Calculated properties

HSE run on cubic In₂O₃, beryllium dopant on an indium site, charge +1, spin 1, on the In site with 6 O at a mean 2.19 Å, about C1 symmetry, nucleus: In with 6 O at 2.14 to 2.32 Å, 2.24 Å from the atom with the most spin (remark: a lower, rearranged state exists; the isotropic part lacks core polarization) finished: isotropic ¹¹⁵In hyperfine coupling a = -37.8 MHz, axial ¹¹⁵In hyperfine coupling b (A∥ = a + 2b) = -1.03 MHz